{"formula": "PtPd2Ni3Si3", "sg": "Pm, No. 6", "xc": "MACE-MPA-0 (machine-learned potential)", "lowest zone-center optical phonon frequency (negative if imaginary) [cm⁻¹]": 68.17}